Calculated properties

Formula	System	Theory	Remark	Δ_rG(25 °C) [kJ mol⁻¹]
the aqueous reaction CH3C(O)OOH + SiF3(GeH3) → CH3COOH + SiF3(OGeH3)	undissociated molecules at 1 mol/L in pure water, no explicit solvent	LC-ωPBE-D3(BJ)/SMD//B3LYP-D4	checked against only a few measurements	-466.1
the aqueous reaction H2O + H8O13Si8 (SMILES O[Si]12O[SiH]3O[SiH]4O[SiH]5O[SiH](O3)O[SiH](O[SiH](O5)O[SiH](O4)O1)O2) → H10O14Si8 (SMILES O[SiH]1O[SiH]2O[SiH]3O[SiH](O1)O[SiH]1O[SiH](O3)O[SiH](O2)O[Si](O)(O)O1)	undissociated molecules at 1 mol/L in pure water, no explicit solvent	LC-ωPBE-D3(BJ)/SMD//B3LYP-D4	checked against only a few measurements	25.1